First-principles data

At the r²SCAN with spin–orbit coupling level, holes in BiAgSr in P6_3/mmc, hexagonal (remark: The undoped crystal's own electrons and holes change the coefficient by 10 μV/K or more up to 10¹⁹ per cm³ at 300 K, up to 10²⁰ at 600 K and up to 10²⁰ at 900 K, and the second set's often at heavier doping and lower temperature too. Those values, of which some even have their sign reversed, hang on the overlap, and on giving electrons and holes the same relaxation time. r2SCAN can close a real gap) shows a Seebeck coefficient at 300 K (doping 1e+19 per cm³) of -31 μV/K.
According to r²SCAN+rVV10, tetragonal FePd(001) grown on cubic Co2FeSi(100) has a work of separation of 6.47 J/m² and a contact potential of 0.07 eV.
At the DD-RSH-CAM level, a Se-site vacancy in Bi2Se2S in R3m, rhombohedral (site 3a: 0 0 0.39) (remark: further charges may be stable) shows a transition level above valence band (+2/0) of 0.90 eV and a transition level below conduction band (+2/0) of 0.13 eV.
At the revPBE level, Cu2Mg Laves phase shows an elastic constant C33 of 123 GPa, an elastic constant C44 of 43.2 GPa and an elastic constant C66 of 43.2 GPa. Experimentally, Cu2Mg (Fd-3m) has a C44 of 42.3 GPa.